Simulation summary

Q: What does DFT (r2SCAN) give for HfZrGeSiS2 in Pmm2 (1 + 1 superlattice) (remark: doubtful: it includes the strain energy of another functional's geometry)?
A: The energy of formation is -1.3 eV/atom.

Task: estimate the DFT (r2SCAN) result for LiAg3 in #139.
Answer: volume 17 Å³/atom

Task: estimate the DFT (PBEsol) result for Ag2InSn in P2/c (2 + 2 superlattice).
Answer: mean distance from In to its 12 nearest neighbours 3.083 Å and mean distance from Sn to its 12 nearest neighbours 3.104 Å

Q: What does DFT (LDA) give for an ultrathin sheet of cadmium chloride (CdCl2) (two monolayers in the same orientation, chlorine above chlorine)?
A: The binding energy of the two layers is 0.053 J/m².

Q: What does DFT (LDA) give for an ultrathin sheet of vanadium disulfide (VS2) (two monolayers stacked with a 180° twist, sulfur above vanadium) (remark: doubtful)?
A: The work function is 6.3 eV.

Task: estimate the r²SCAN+SOC result for a sheet of PbGeSe2Te (two layers, turned 180°, Se over Te).
Answer: calculated band gap 0.0 eV

Task: estimate the DFT (LDA) result for an ultrathin sheet of GeBi2Te4 (two monolayers stacked with a 180° twist, tellurium above bismuth).
Answer: binding energy of the two layers 0.265 J/m²

Task: estimate the DFT (PBEsol) result for AgPt in #156 (periodic 4/4 multilayer).
Answer: density of states within about 0.4 eV of the Fermi level 0.841 states/eV per atom

Q: What does DFT (LDA) give for Ti2Ni2SiGe in #160 (periodic 1/1 multilayer)?
A: The energy of formation is -0.8 eV/atom.

Q: What does DFT (PBEsol) give for Ni3Sn2BiSb in #6 (periodic 2/2 multilayer)?
A: The density of states within about 0.4 eV of the Fermi level is 0.443 states/eV per atom.

Task: estimate the DFT (PBE) result for PbFCl-type BaFI.
Answer: mean electron mass 0.53 m_e

Q: What does PBEsol+D4 give for an ultrathin sheet of ordered In0.5Ga0.5Te (bilayer, 180° twist, Te on top of Te)?
A: The calculated band gap is 1.1 eV.

Task: estimate the r²SCAN+rVV10 result for VGeSe4 in #164 (periodic 1/1 multilayer) (remark: doubtful: it includes the strain energy of another functional's geometry).
Answer: energy of formation -0.5 eV/atom

Task: estimate the GW (G0W0@PBEsol) result for KNbO3 in Pm-3m.
Answer: calculated band gap 2.5 eV

Q: What does DFT (PBEsol) give for WTeO6 in R32 (2 + 2 superlattice)?
A: The hole mass (harmonic mean over directions) is 4.277 m_e, the shear modulus (Hill average) is 98.31 GPa, the Young's modulus (Hill average) is 205.8 GPa, the Poisson's ratio (Hill average) is 0.047, the longitudinal speed of sound in a polycrystal is 5.477 km/s and the transverse speed of sound in a polycrystal is 3.776 km/s.

Q: What does DFT (PBE) give for HfZrCN in #12 (periodic 1/1 multilayer)?
A: The volume is 12 Å³/atom.

Task: estimate the hybrid DFT (HSE06) result for an ultrathin sheet of Cd2PCl (untwisted bilayer, Cd facing a hollow of the other layer).
Answer: calculated band gap 0.3 eV

Task: estimate the DFT (r2SCAN) result for NaAgCl2 in Pmmm (3 + 3 superlattice).
Answer: mean electronic relative permittivity 3.359 and long-wavelength refractive index (mean over directions) 1.833

Q: What does LDA (VWN) give for MnCoAs4 in #10?
A: The density of states within about 0.4 eV of the Fermi level is 0.481 states/eV per atom, the spin polarisation near the Fermi level is -34.03 % and the largest spin moment on one atom is 0.545 μB.

Q: What does DFT (LDA) give for a sheet of TaSTe?
A: The density of states within about 0.2 eV of the Fermi level is 0.713 states/eV per atom.

Task: estimate the DFT (r2SCAN) result for MnCoRu2O6 in #146 (periodic 1/1 multilayer) (remark: not the ground state; doubtful: it includes the strain energy of another functional's geometry).
Answer: energy of formation -1.3 eV/atom

Task: estimate the DFT (r2SCAN) result for Au2CuIn in Pmmm.
Answer: density of states within about 0.4 eV of the Fermi level 0.275 states/eV per atom

Task: estimate the HSEsol result for an ultrathin sheet of tin dioxide (SnO2).
Answer: electron affinity 5.5 eV

Q: What does r²SCAN+D3(BJ) give for Sr2N in R-3m?
A: The density of states within about 0.4 eV of the Fermi level is 0.298 states/eV per atom.

Q: What does DFT (PBEsol) give for AgPb in P4/mmm (3 + 3 superlattice)?
A: The volume is 23 Å³/atom.

Task: estimate the LAK result for a sheet of InGaS2 (remark: doubtful: it includes the strain energy of another functional's geometry).
Answer: energy of formation -0.8 eV/atom

Q: What does MS2 give for In2AlGaP2As2 in #6 (periodic 1/1 multilayer)?
A: The hole mass (harmonic mean over directions) is 0.143 m_e.

Task: estimate the DFT (PBEsol) result for NaAgO in #111 (periodic 2/2 multilayer).
Answer: energy of formation -0.6 eV/atom

Q: What does PBE+U give for cubic BTO in #221 (remark: doubtful)?
A: The hole mass (harmonic mean over directions) is 1.108 m_e.

Q: What does PET-OMat-S+D3(BJ) (machine-learned potential) give for an ultrathin sheet of SnZnTe2 (untwisted bilayer, Te facing a hollow of the other layer)?
A: The binding energy of the two layers is 0.372 J/m².

Q: What does PBE+D3(BJ) give for an ultrathin sheet of niobium disulfide (NbS2) (180°-twisted bilayer with S in the hollow position)?
A: The work function is 6.1 eV.

Task: estimate the PBEsol+D3(BJ) result for CuAu-ordered GaP0.5As0.5.
Answer: bulk modulus 78 GPa